{"formula": "BiSbSTe₂", "case": "atomically thin sheet", "xc": "revPBE", "VBM depth below vacuum [eV]": 4.40}